Compound; System; Method; Bader charge of the Zn atom [e]; Total Bader charge of the ligands [e]; Outward displacement of the Zn atom [Å]; Length of the Zn atom's shortest bond to the surface [Å]; Number of the Zn atom's remaining bonds to the surface
ZnF2(110) with one added ZnF2 unit; added Zn atom (originally bonded to 5 F) carrying 1 OCH3 (the surface has 1 F fewer), 1.65 nm² cell; r²SCAN+rVV10; 1.44; -0.60; 0.01; 1.93; 4